{"formula": "Σ13 (431)[-111] symmetric tilt grain boundary in bcc Mo", "case": "pulled along its normal at 0 K with the lateral lattice held, 40-site bicrystal 2.7 Å across at its narrowest with boundaries 13 Å apart, 450 eV cutoff", "xc": "r2SCAN meta-GGA", "mean lateral stress (at the highest normal stress, tension positive) [GPa]": 17.5, "shear stress on the boundary plane (at the highest normal stress) [GPa]": 0.0}